Er2Rh3Ga5(010) surface in Ibam, no. 72 / DFT (r2SCAN) / WF 3.87 eV
NaHoTe2 in R-3m / r²SCAN+rVV10 / average volume per atom 30.8 Å3/atom
W5Mo4 in I4/mmm, no. 139 / DFT (r2SCAN) / mass per unit volume 15.22 g/cm³ / E_compound − E_competing phases 12 meV per atom / atomisation energy per atom 6.92 eV/atom / electronic density of states at the Fermi level N(EF) 0.42 per eV per atom
LiAg17In9Al9O36 in P3m1, no. 156 / r²SCANh / average volume per atom 12.7 Å3/atom
K3Ag3As2 in R-3m, no. 166 / r²SCAN+rVV10 / computed energy band gap 1.28 eV
TiSnO4 in I41md / hybrid DFT (HSE06) / computed energy band gap 3.48 eV
Co3Ni5 in Cmmm, no. 65 / DFT (r2SCAN) / max. atomic moment 2.03 μ_B / spontaneous magnetization 1.28 T / modulus of the electron spin polarization P(EF) 66 % / energy of the lowest non-ferromagnetic order relative to the ferromagnetic state 96 meV per magnetic atom
Sc2SbSe in Pmmn, (101) surface / r²SCAN+rVV10 / specific surface energy 1.03 J m⁻²